First-principles data

Compound; Case; Method; Remark; Result
near-interfacial V_O (H added) in SiO2/Si(001); 1.1 Å from interface 1 on the amorphous SiO2 side; DFT (r2SCAN); "one site in one model; one charge is only metastable; the passivant doesn't stay bonded at the defect; the same calculation in HSE06 missed its lab check"; Et − Ev (+3/+1), Si -1.60 eV
a Si dangling bond (backed by two Si and one O) with B in place of the Si near the interface of HfSiO4 on Si(001); 0.7 Å into the Si from interface 1, the upper (001) face of Si against HfSiO4; TASK; "one site in one model; a metastable level in HSE06; a nearby site is lower; a lower state of another sort isn't counted; includes a wider rearrangement of the stack; the carrier is trapped on other atoms nearby; the same calculation in HSE06 missed its lab check"; Et − Ev (+1/0), Si 0.44 eV